interstitial O near the interface of SiO2 on Si3N4, 1.5 Å into the amorphous Si3N4 from interface 2, bonded to 3 Si at charge +2, bonded to 2 Si at charge -2; HSE06 hybrid DFT (remark: one site in one model; shallow levels aren't counted; includes a wider rearrangement of the stack; the defect moves or rebonds away from this site; its depth differs with its charge); stable charge state at the VBM of amorphous Si3N4: 1 e; stable defect charge for the Fermi level at the bottom of the conduction band of amorphous Si3N4: -2 e